Compound; Case; Method; Remark; Core-level Ru 3d5/2 binding-energy shift (relative to the substrate's own line) [eV]
pristine RuAl (110) facet; "surface Ru atom (bonded to 6 Al and 4 Ru, and to C of the adsorbate; level with the adsorbate-free surface's top heavy atom) beside reacted hexafluorobutadiene (split into 3 × F (on Al and Ru) and C4F3 (on Al and Ru)), at a coverage of 1.00/nm²"; PBEsol ΔSCF on r2SCAN+rVV10 geometries; "its lab check passed, but had no case like this; other products may be lower"; 0.48